DFT results

| Crystal | Case | Theory | Remark | Transition-state level on the energy profile, with the gas-phase reactant as zero [eV] |
|---|---|---|---|---|
| the reaction N2H4* → 2 NH2* on Mo(110) precovered with 1.7 (CH3)3CN per nm² | 1.75 nm² cell | rev-vdW-DF2 | this method missed its lab check on clean surfaces' barriers; any barrier to entering the layer is left out | -1.41 |
| N2H4* → NH2NH* + H* on Ru(0001) already carrying 5.9 × 10¹⁴ NH/cm² | supercell area of 1.02 nm² | r²SCAN+rVV10//rev-vdW-DF2 | the same calculation in rev-vdW-DF2 missed its lab check on clean surfaces' barriers; any barrier to entering the layer is left out | -0.64 |
| the reaction Rh(acac)(cod)* → Rh(acac)* + cod* on Rh(111) | acac: acetylacetonate, cod: 1,5-cyclooctadiene | RPBE//rev-vdW-DF2 | the path may rise further; only an estimate, as no saddle converged | 2.54 |